DFT results

According to TASK on r²SCAN geometries, Sb-substituted 4H-SiC (P63mc, dopant concentration 7.6×10²⁰ cm⁻³, 1.56% of C positions) (charge-neutral periodic doping, hexagonal site bonded to 4 silicon atoms, cell fixed to the undoped r2SCAN lattice, dopant site symmetry 3m, no spin-orbit interaction) (remark: not checked against measurements; another form is close in energy, and other methods may prefer it; the valence band edge is ill-defined) has a computed mean energy of the Sb p level in the gap (above the valence band edge) of 0.040 eV, a computed bottom of the Sb p level in the gap (above the valence band edge) of -0.29 eV, a computed top of the Sb p level in the gap (above the valence band edge) of 0.37 eV, an occupied fraction of the Sb p-like level inside the energy gap of 100 % and a share on Sb of the Sb p level in the gap of 29 %.